Simulation summary

At the HSE06//r²SCAN+rVV10 level, Ge(110), with one H on each top Ge atom, after adsorbing 1.5 O per nm² (1.36 nm² cell) (remark: r2SCAN+rVV10 missed its lab check on level shifts) shows a highest occupied level of the slab's upper half (relative to vacuum) of -4.87 eV and a lowest unoccupied level of the slab's upper half (relative to vacuum) of -3.45 eV. At the HSE06//r²SCAN+rVV10 level, fluorinated anatase TiO2(101), with 5.2 terminal F and 5.2 bridging F per nm², after adsorbing 6.9 HF per nm² (1.16 nm² surface cell) (remark: a rebuilt layer, which a real surface needn't reach) shows a highest occupied level of the slab's upper half (relative to vacuum) of -10.19 eV and a lowest unoccupied level of the slab's upper half (relative to vacuum) of -6.18 eV.